wurtzite GaN [P63mc], Ga on N's site, charge -1, spin 1/2, about Cs symmetry, nucleus: N with 4 Ga at 1.92 to 1.96 Å, 3.28 Å from the atom with the most spin, mean of 4 alike; hybrid DFT (HSE06); principal ¹⁴N hyperfine value (smallest in size) 14.4 MHz; principal ¹⁴N hyperfine value (middle in size) 14.4 MHz; principal ¹⁴N hyperfine value (largest in size) 22.2 MHz; core-polarization part of the isotropic ¹⁴N hyperfine coupling -2.34 MHz
beta-Si3N4 [P63/m], point defect Ti(i), charge +1, spin 3/2, about S6 symmetry, nucleus: N with 3 Si at 1.71 to 1.73 Å, 4.46 Å from the atom with the most spin, mean of 6 alike; hybrid DFT (HSE06); principal ¹⁴N hyperfine value (smallest in size) 0.40 MHz; principal ¹⁴N hyperfine value (middle in size) 0.40 MHz; principal ¹⁴N hyperfine value (largest in size) 0.69 MHz; core-polarization part of the isotropic ¹⁴N hyperfine coupling -0.03 MHz